DFT results

polar orthorhombic (Pca21) Hf0.5Zr0.5O2, (101) film at +3% biaxial strain, one quasi-random Hf16Zr16O64 cell, uniform polarization reversal through the tetragonal structure; DFT-PBEsol (remark: not checked against measurements; the tetragonal structure is distorted); c-axis spontaneous polarization, half the polarization change on switching 43.7 μC/cm2
w-AlN:Y with Y at 8.33% of cation sites, uniform switching path through layered-hexagonal, (0001) film, ε$_{biax}$ = -2%, one quasirandom Al$_{44}$Y$_{4}$N$_{48}$ cell; DFT (LDA); c-axis spontaneous polarization, half the polarization change on switching 138.7 μC/cm2
w-BeO:Zn with Zn at 8.33% of cation sites, zero stress, single Be$_{44}$Zn$_{4}$O$_{48}$ SQS, homogeneous polarization switching via the nonpolar h-BN-like phase; DFT (LDA); c-axis spontaneous polarization, half the polarization change on switching 121.9 μC/cm2